At the r²SCAN+rVV10 on rev-vdW-DF2 geometries level, an ordered monolayer of the thiol C6H5F9S (R-SH → RS* + ½ H2, R = 1H,1H,2H,2H-perfluorohexyl) on (111) face of bare copper (3.04 molecules per square nanometre, with 1 in the computational cell) (remark: not checked against measurements; without the metal adatoms that real thiolates bind) shows a reaction energy per molecule relative to the uncoated surface and gas-phase molecules (negative = favorable) of -1.90 eV.